First-principles data

Crystal, Symmetry, Functional, Remark, Result
La6IrP2S3, C2/m, r2SCAN+rVV10, -, ε′(633 nm) 6.9; dielectric loss factor ε″ at 633 nm wavelength 2.1
Hf3CoPd2Zn3, "P-62m, hexagonal", r2SCAN meta-GGA, -, E_f -0.4 eV per atom
Ac2Rh2I, "P-6m2, hexagonal", r2SCAN+rVV10, -, V/N 30 Å³/atom
Nb4SnC2Se, "P-6m2, hexagonal", r2SCAN meta-GGA, -, Fermi-level DOS projected onto Nb 4d orbitals (per eV per Nb atom) 0.63; Fermi-level DOS projected onto Sn 5s orbitals (per eV per Sn atom) 0.028; Fermi-level DOS projected onto Sn 5p orbitals (per eV per Sn atom) 0.21; Fermi-level DOS projected onto C 2p orbitals (per eV per C atom) 0.073; Fermi-level DOS projected onto Se 4p orbitals (per eV per Se atom) 0.090
C11H14N2OS, "P-1, triclinic", r2SCAN+SOC, -, SOC-induced valence-band spin splitting 0.00 meV; valence-band spin-splitting constant 0.00 eV Å; conduction-band spin splitting 0.00 meV; linear spin-splitting coefficient of the conduction band 0.00 eV Å
Cs2AgHoCl6, "Fm-3m, cubic", r2SCAN+rVV10, 4f levels left out, hull distance 0.0 meV per atom; ρ_calc 4.19 g/cm^3
MgVAs2O7, P21/c, r2SCAN+U, -, V/N 13 Å³/atom
Ca2Zn5Ga, "Cmcm, orthorhombic", r2SCAN meta-GGA, -, elastic constant C44 18.7 GPa; elastic constant C55 35.2 GPa; elastic constant C66 27.8 GPa
ZrCrMn, "Pm, monoclinic", r2SCAN meta-GGA, -, (ρλ)_max (worst transport axis) 31.8 ×10⁻¹⁶ Ω m²; spin polarisation of the current -27 %
CsPdPuCl6, "P312, trigonal", r2SCAN+U, -, per-atom electron population of the occupied Cs(5p) states 6.0; Cs 5p-band center vs. VBM (occupied states) -7.48 eV; per-atom electron population of the occupied Pd(4d) states 8.6; Pd 4d-band center vs. VBM (occupied states) -2.57 eV; per-atom electron population of the occupied Pu(6d) states 1.8; per-atom electron population of the occupied Pu(5f) states 5.2
C15H13ClO5, "P-1, triclinic", r2SCAN+rVV10, -, Bader volume averaged over C sites 8.9 Å3; Bader volume averaged over H sites 6.5 Å3; Bader volume averaged over O sites 15.3 Å3; Bader volume averaged over Cl sites 30.2 Å3
Zr4NbAl3, "C2/m, monoclinic", r2SCAN meta-GGA, -, V/N 20 Å³/atom
Bi2GaO5, "C2/c, monoclinic", r2SCAN meta-GGA, -, ⟨q_Bader⟩(Bi) 2.11 e; ⟨q_Bader⟩(Ga) 1.93 e; ⟨q_Bader⟩(O) -1.23 e
La7MnCl12, "R-3, rhombohedral", HSE06 hybrid DFT, -, calculated minimum direct energy gap 0.53 eV
RbCuHgF6, "Imma, orthorhombic", r2SCAN meta-GGA, -, maximum spin moment within an atomic sphere 1.16 μ_B; average spin splitting within 1 eV below the valence band maximum 0.020 eV; mean spin-splitting energy over the first 1 eV of the unoccupied bands 0.013 eV; stabilization energy of the best altermagnetic state over the best competing magnetic state 2.4 meV per magnetic atom
CaYPd2Ga2, "P-3m1, trigonal", r2SCAN meta-GGA, -, B0 73 GPa